Calculated properties

1. PtLu2Si [Amm2]: r2SCAN meta-GGA colour CIELAB (L*) 78, colour CIELAB (a*) 0.00, colour CIELAB (b*) 1, colour CIELAB (C*) 1
2. Al3Pt [P2_1/m]: r2SCAN meta-GGA colour CIELAB (L*) 81, colour CIELAB (a*) 2, colour CIELAB (b*) -1, colour CIELAB (C*) 2